{"formula": "the reaction Rh(acac)(cod)* → Rh(cyclo[CH2CH2CHCHCH2CHCHCH])(acac)* + H* on Rh(211)", "case": "acac: acetylacetonate, cod: 1,5-cyclooctadiene", "xc": "rev-vdW-DF2", "q_ads(TS), net Bader charge [e]": -0.45, "ZPE(TS) − ZPE(reactant state) [eV]": -0.14}